At the r²SCAN level, interstitial H near the orthorhombic Hf0.5Zr0.5O2(100)/amorphous Al2O3 interface (3.5 Å into the amorphous Al2O3 from interface 1, bonded to 1 O at charge +1, bonded to 2 Al at charge -1) (remark: one site in one model; shallow levels aren't counted; its depth differs with its charge) shows a favored charge state at E_F = E_V of orthorhombic Hf0.5Zr0.5O2 of 1 e and a stable charge state with the Fermi level at the CBM of orthorhombic Hf0.5Zr0.5O2 of -1 e.